Q: What does PBEsol on rescaled r2SCAN geometries give for a free-standing 0.63 nm diameter [111] nanowire of TiN (Fm-3m) (24 atoms per repeat, as Ti12N12, 300 K, current along the wire) (remark: not checked against measurements)?
A: The ballistic conductance at E − E$_F$ = -0.2 eV is 1.35 G₀, the ballistic conductance at E − E$_F$ = -0.1 eV is 1.15 G₀, the ballistic conductance at E − E$_F$ = +0.1 eV is 1.86 G₀ and the ballistic conductance at E − E$_F$ = +0.2 eV is 1.52 G₀.

Q: What does optB86b-vdW on r2SCAN geometries give for Mo diffusion via vacancies in tantalum diboride (P6/mmm) (replacing tantalum, with a tantalum-site vacancy as its partner) (remark: not checked against measurements; activation energies built on it missed their lab check)?
A: The E$_m$ in the (001) plane is 5.53 eV, the E$_m$ (3D), upper bound is 8.13 eV and the peak energy of the highest impurity–vacancy exchange step, measured from the most strongly bound impurity–vacancy pair is 4.89 eV.

Q: What does ωB97X-D3(BJ) give for the Al(CH$_3$)$_2$Cl···NH$_2$ pre-reaction complex for gas-phase abstraction leading to Al(CH$_2$)(CH$_3$)Cl + NH$_3$ (spin doublet)?
A: The C-H bond length (bond that breaks during the reaction) is 1.09 angstrom, the Mayer bond order (MBO) of the C–H bond cleaved during the reaction is 0.95, the d(N–H) for the bond formed by the reaction is 3.18 angstrom and the MBO of the N–H bond that forms in the reaction is 0.00.

Task: estimate the r2SCAN+rVV10 result for an isolated slab of 3 cation layers cleaved from bulk rutile SnO$_2$ (P42/mnm) along the (101) plane (uncovered surfaces) (remark: the same calculation in HSE06 missed its lab check; the k-mesh can miss a band edge).
Answer: IE from the bulk valence band edge (two-face mean) 7.92 eV